Computed values

r²SCAN predicts that ZnCa [Cmcm, orthorhombic] has a room-temperature resistivity of 17.8 uOhm cm.
PBEsol, from the optical spectrum predicts that Sn7Sc2 [I-4m2, tetragonal] (wavelength: 633, thickness: 10) has a plasma frequency of the Drude term of 4.57 eV.